* Ta3Ge4Si2 (0 0 1) surface (No. 21), t_film = 13.3 Å: SevenNet-l3i5 (machine-learned potential) surface energy 1.34 J/m²
* fcc La (Fm-3m), (001) surface, 10.3 Å film: SevenNet-0 (machine-learned potential) surface energy 0.42 J/m²